With HSE06 hybrid DFT, we obtain for Pt on Si's site with added H near the interface of Si3N4 on Si(001) (3.9 Å into the Si from interface 1) (remark: one site in one model; shallow levels aren't counted) a q(E_F = E_VBM), Si of 1 e and a stable charge state with the Fermi level at the conduction band minimum of Si of -1 e.

Calculations on P_Si–H near the SiO₂-on-Si(001) interface, model 3 (located in Si, interface 1 at a distance of 7.7 Å) with HISS (remark: one site in one model; shallow levels aren't counted; the passivant doesn't stay bonded at the defect; its depth differs with its charge) yield a q(E_F = E_VBM), Si of 2 e and a stable charge state with the Fermi level at the conduction band minimum of Si of 0.00 e.

With TASK, we obtain for near-interface Hf_Si in the HfO₂/Si(001) system (0.4 Å on the HfO₂ side of interface 2, the lower Si(001)/HfO₂ interface, site bonded to 2 O, 2 Si) (remark: one site in one model; shallow levels aren't counted; includes a wider rearrangement of the stack) a q(E_F = E_VBM), Si of 1 e and a stable charge state with the Fermi level at the conduction band minimum of Si of 0.00 e.

Calculations on an O vacancy near the interface of ZrO₂/SiO₂ on the Si(001) substrate (a-ZrO₂ region, 3.7 Å from interface 3 (second interface of SiO₂ with ZrO₂), 3-fold coordinated to Zr) with r2SCAN meta-GGA (remark: one site in one model; shallow levels aren't counted) yield a q(E_F = E_VBM), Si of 1 e and a stable charge state with the Fermi level at the conduction band minimum of Si of 0.00 e.

Calculations on B in the Si dangling-bond site backed by two Si and one O, near the interface between HfSiO₄ and Si(001) (distance from interface 1 0.7 Å, within Si, upper (001) face adjoining HfSiO₄) with TASK (remark: one site in one model; shallow levels aren't counted; a nearby site is lower; a lower state of another sort isn't counted; includes a wider rearrangement of the stack; the carrier is trapped on other atoms nearby) yield a q(E_F = E_VBM), Si of 1 e and a stable charge state with the Fermi level at the conduction band minimum of Si of 0.00 e.

Calculations on an O vacancy with added F near the interface of Si4O5N2 on Si(001) (4.7 Å into the amorphous Si4O5N2 from interface 1) with r2SCAN meta-GGA (remark: one site in one model; shallow levels aren't counted; its depth differs with its charge) yield a q(E_F = E_VBM), Si of 1 e and a stable charge state with the Fermi level at the conduction band minimum of Si of 0.00 e.

With HSE06 hybrid DFT, we obtain for H_i in the interfacial region of Si₂N₂O on Si(001) (depth of 0.1 Å in amorphous Si₂N₂O from interface 2, 1 N neighbor(s) in charge state +1, 1 Si neighbor(s) in charge state -1) (remark: one site in one model; shallow levels aren't counted; its depth differs with its charge) a q(E_F = E_VBM), Si of 1 e and a stable charge state with the Fermi level at the conduction band minimum of Si of -1 e.

Calculations on interstitial H near the interface of Hf0.5Zr0.5O2/SiO2 on Si(001) (0.7 Å into the amorphous SiO2 from interface 2, the first interface of SiO2 with Hf0.5Zr0.5O2, bonded to 1 O at charge +1, bonded to 1 Hf + 1 Zr at charge -1) with TASK (remark: one site in one model; shallow levels aren't counted; its depth differs with its charge) yield a q(E_F = E_VBM), Si of 1 e and a stable charge state with the Fermi level at the conduction band minimum of Si of -1 e.